Simulation summary

Task: estimate the r2SCAN result for lanthanum gallium garnet (La3Ga5O12) (space group Ia-3d).
Answer: conduction-band Fröhlich electron–phonon coupling constant 1.53, electron polaron stabilization energy 104 meV, m*_pol (electron) 0.47 m_e, Fröhlich polaron coupling constant for holes 4.68, polaron binding energy for holes 335 meV and effective mass of the hole polaron 11 m_e

Task: estimate the r2SCAN+U result for Sr2FeTaO6 (space group P21/c) (absolute temperature 600 K).
Answer: cutoff frequency for 50% of the phonon heat transport 104 1/cm and cutoff frequency for 90% of the phonon heat transport 378 1/cm